Q: What does r2SCAN+rVV10 give for the P21/c monoclinic phase of ZrO2 with Ba dopants at 9.38% of cation sites and charge-neutralizing O vacancies at 4.69% of sites (stress-free, Zr29Ba3O61 SQS supercell, one configuration)?
A: The average dynamical charge of Ba, Born (transverse) is 2.85 e, the average dynamical charge of Zr, Born (transverse) is 5.24 e and the average dynamical charge of O, Born (transverse) is -2.63 e.

Q: What does r2SCAN+rVV10 give for the reaction Ge2H6(g) + H* → GeH3* + GeH4(g) (exchange with a surface group; the molecule's Ge atom gives one of its own H atoms to the leaving group, and takes the surface's) at a surface Ge atom on H-covered Ge(111) (1.25 nm² cell) (remark: not checked against measurements)?
A: The ΔE_ads before reaction (negative if bound) is -0.21 eV, the ΔE_rxn from the separated reactants to the separated products is -0.29 eV, the pre-desorption reaction energy, from separated reactants to adsorbed products is -0.42 eV and the product desorption energy is 0.13 eV.

Task: estimate the RPBE//rev-vdW-DF2 result for bond cleavage in adsorbed SiHCl yielding SiH* + Cl* on the Mo/Si termination of tetragonal MoSi2(110) (remark: not checked against measurements).
Answer: reaction energy with each species adsorbed separately -0.18 eV

Q: What does r2SCAN meta-GGA give for N on the Ga site in GaN (gallium mononitride) (charge +2, Cs symmetry, local vibrational mode: the 2nd highest of 7)?
A: The wave number within the harmonic approximation is 920 cm-1, the harmonic wavenumber after ¹⁴N → ¹⁵N isotopic substitution at the defect N atom is 900 cm-1 and the ω_harm (¹⁴N → ¹⁵N at an N 1.30 Å from the defect N) is 915 cm-1.

Task: estimate the HSE06 hybrid DFT result for oxygen interstitial (O_i) in a-In-Ga-Zn-O with In:Ga:Zn = 2:1:1 (at a site where it rests at charge 0 as a peroxide ion, with O bonded to Zn at 2.09 Å, Zn at 2.13 Å, In at 2.36 Å, and O bonded to Ga at 1.95 Å, Zn at 2.08 Å, In at 2.36 Å) (remark: a learned potential made the glass; not checked against measurements, and a related check on crystals missed; one site in one model; includes a lasting rearrangement of the glass).
Answer: (0/-2) defect level above the top of the valence band 1.41 eV

Task: estimate the ωB97M-V/SMD//B3LYP-D4 result for the third transition state in the aqueous cleavage of the Si-H bond of Si(GeH3)F2-H (a cluster model of SiGe) by OH⁻ (3 further explicit waters, etchant at 1 mol/L, associative path; at this point: 2 H transfers).
Answer: central Si atomic charge (IAO) 1.66 e and leaving-hydrogen IAO charge -0.50 e

Task: estimate the PBEsol ΔSCF on r2SCAN+rVV10 geometries result for a C atom (in C10H9ClHf; bonded to H, 2 C and Hf; one of 7 alike) of reacted HfCp2Cl2 (split into C10H9ClHf (on Mo), H (on Mo) and Cl (on Mo)) on uncovered (110) face of molybdenum (surface coverage 0.89 nm⁻²) (remark: not checked against measurements; other products may be lower).
Answer: core-level C 1s binding-energy shift (relative to C bonded to H, 2 C and Hf in gaseous HfCp2Cl2, after adding the adsorbate-free surface's work function) -0.85 eV

Task: estimate the HSE06 hybrid DFT result for Cl atom occupying the N lattice site of a freestanding h-BN single layer (remark: depends on the cell's size; a lower bound, as the guest's own compounds aren't counted; not checked against measurements).
Answer: E_f (q = 0, B-rich, μ_Cl from Cl2 gas) 2.06 eV and E_f (q = 0, N-rich, μ_Cl from Cl2 gas) 4.73 eV

Task: estimate the r2SCAN + Boltzmann transport with a constant relaxation time result for LaRh (space group Cmcm) (r2SCAN structure, axes a < c < b) (remark: this method missed its lab check on Hall coefficients for a constant mean free path).
Answer: weak-field ordinary Hall coefficient at 295 K with the magnetic field along the a axis -5.25 ×10⁻¹⁰ m³/C, ordinary Hall coefficient R_0 at 295 K in a weak field parallel to b (negative for electron-like carriers) 9.04 ×10⁻¹⁰ m³/C, 295 K low-field ordinary Hall coefficient (B along c, electrons negative, holes positive) -26.7 ×10⁻¹⁰ m³/C and orientationally averaged weak-field ordinary Hall coefficient at 295 K -7.62 ×10⁻¹⁰ m³/C

Task: estimate the HSE06 hybrid DFT result for interstitial H near the interface of a-SiO2 on a-InGaZnO4 (interface model 2) (host a-SiO2, depth from interface 2: 0.9 Å, bonded neighbors: 1 O at q = +1, 1 Zn at q = -1) (remark: one site in one model; its depth differs with its charge; this method missed its lab check).
Answer: U_eff = E(q+1) + E(q−1) − 2E(q) at q = 0 -3.67 eV

Task: estimate the HSE06 hybrid DFT result for a Cr-for-Ti substitution in tetragonal lead(II) titanate (remark: this method missed its lab check on levels).
Answer: E_ZPL (electron capture, initial charge 0) 2.12 eV, lattice reorganization energy λ (e⁻ capture, initial q = 0) 1.25 eV, avg. phonon energy (e⁻ capture at q = 0) 84 meV, classical electron capture barrier for charge state 0 0.15 eV, free-to-bound emission peak (radiative electron capture, initial q = 0) 0.87 eV and emission FWHM at room temperature for electron capture in charge state 0 0.79 eV

Q: What does ωB97X-D3(BJ) give for gaseous OsI3 (name: osmium triiodide)?
A: The min. Os-I distance (centre to ligand) is 2.467 Å, the longest Os–I distance from the central atom to a ligand is 2.507 Å, the smallest angle between two Os–I bonds at the same Os atom is 107 ° and the widest angle at osmium between two Os–I bonds is 147 °.

Task: estimate the r2SCAN meta-GGA result for an In atom (bonded to 5 O and 1 H; to 6 O without the defect; 2.20 Å from the defect) at interstitial H (charge -1; as H on metal; nearest metals Zn at 1.7 Å, In at 2.2 Å, In at 2.2 Å, Ga at 2.9 Å and In at 3.3 Å) in reduced-density amorphous InGaZnO4 (ρ = 4.75 g cm⁻³) (remark: not checked against measurements; a learned potential made the glass; usually not the lowest form at this charge; includes a lasting rearrangement of the glass; without the cell's charged background, about 0.2 eV higher per unit of positive charge; with the core hole its sign may differ).
Answer: In 1s binding energy shift without final-state effects, relative to the In average in the defect-free film 0.01 eV and initial-state In 1s core-level binding energy shift relative to the same atom in the defect-free structure 0.03 eV

Q: What does ωB97M-V//ωB97X-D3(BJ) give for the gas-phase dissociative electron attachment e⁻ + Mg(vinyl)Cl → Mg(vinyl)⁻ + Cl (remark: not checked against measurements)?
A: The reaction threshold energy from thermochemistry at 0 K is 3.95 eV.

Q: What does r2SCAN+rVV10 give for bare monoclinic ZrO2(-111) (remark: a thin slab's edges, which may be those of its other face)?
A: The VBM vs. vacuum is -6.85 eV and the conduction band minimum relative to the vacuum level is -2.74 eV.

Task: estimate the binary-encounter-Bethe (BEB) theory on Hartree-Fock orbitals with an ωB97M-V threshold result for gaseous P(tBu)Cl2 (name: (tert-butyl)dichlorophosphine) (remark: not checked against measurements).
Answer: σ_ion (total, electron impact, 10 eV) 0.142 Å², σ_ion (total, electron impact, 12 eV) 0.533 Å², σ_ion (total, electron impact, 15 eV) 2.17 Å², σ_ion (total, electron impact, 20 eV) 6.59 Å², σ_ion (total, electron impact, 30 eV) 13.1 Å² and σ_ion (total, electron impact, 50 eV) 18.4 Å²

Q: What does r2SCAN+rVV10 give for single Ti atom on Se-deficient freestanding monolayer GaSe, one Se atom removed from the top surface (remark: not checked against measurements; may not be converged; leaving the opening costs more; a lower state that displaces an atom of the sheet isn't counted)?
A: The ΔE‡ for passage through the sheet from the most stable site is 2.08 eV.

Task: estimate the PBE0-D3(BJ) result for gaseous POF3.
Answer: dipole moment μ 1.86 D, HOMO energy -10.47 eV, computed ΔE_HOMO-LUMO 9.91 eV, zero-point energy, E_ZPE 37.9 kJ/mol and entropy S°(T) at T = 298 K 286 J/(mol K)

Q: What does B2GP-PLYP-D3(BJ)//ωB97X-D3(BJ) give for the gas-phase dissociative electron attachment e⁻ + AlMe2(NHtBu) → AlMe(NHtBu) + CH3⁻ (remark: not checked against measurements)?
A: The reaction threshold energy from thermochemistry at 0 K is 3.51 eV.

Task: estimate the HISS result for interstitial O in amorphous Ga-Zn-O with an Ga/Zn atomic ratio of 2/1 (at a site where it rests at charge 0 as a peroxide ion, with O bonded to Ga at 1.89 Å, Ga at 2.00 Å, Zn at 2.45 Å, and O bonded to Zn at 1.97 Å, Ga at 2.07 Å) (remark: a learned potential made the glass; not checked against measurements, and a related check on crystals missed; a single hole may be bound too weakly; one site in one model).
Answer: U_eff -1.29 eV

Task: estimate the B2GP-PLYP-D3(BJ)//ωB97X-D3(BJ) result for the fragmentation of gaseous Mo(NH2)3 into Mo(NH2)2 and NH2⁻ upon electron capture (remark: not checked against measurements).
Answer: reaction threshold energy from thermochemistry at 0 K 2.97 eV

Q: What does r2SCAN+rVV10 give for an isolated Ru atom on suspended graphene with a 555-777 reconstructed double vacancy (adsorption geometry, 70-atom sheet under periodic boundary conditions)?
A: The electron work function at the surface on the atom's side is 3.93 eV.

Task: estimate the TASK on r2SCAN geometries result for Si3Ge (P-4m2) doped with antimony to 7.5×10²⁰ cm⁻³ (2.08% of the silicon sites) (ordered alloy, periodic array of neutral dopants, site beside 2 Si and 2 Ge, at the undoped r2SCAN lattice, site symmetry mm2, no spin-orbit coupling) (remark: not checked against measurements; another form is close in energy, and other methods may prefer it; the sampled k-points may miss some valleys).
Answer: penetration of the Fermi level into the conduction band 0.455 eV

Q: What does ωB97M-V//ωB97X-D3(BJ) give for gaseous Re(OH)3⁺ (quartet, cation of: trihydroxorhenium) (remark: a ground state's spin is unsure)?
A: The electronic spin-state splitting E_doublet − E_quartet is 0.11 eV.